Calculated properties

crystal, symmetry, case, theory, remark, density of states within about 0.4 eV of the Fermi level [states/eV per atom]
Zn3Ni2Sr, P6/mmm, "Ag-on-Ni substitution (Ag_Ni), 1 out of 12", DFT (PBEsol), -, 0.512
Au5Sr4Ge3, Cm, "neutral Au monovacancy (V_Au) (site 1 of 5), cell size N_atoms = 36", DFT (r2SCAN), "doubtful: the average over energy may be far from the value at the Fermi level itself, and can even change the other way", 0.279
Al3Zn2, P-3m1, -, HSE12, -, 0.300
PtTa, P4/nmm, "neutral Ta monovacancy (V_Ta), cell size N_atoms = 32", TM, -, 0.557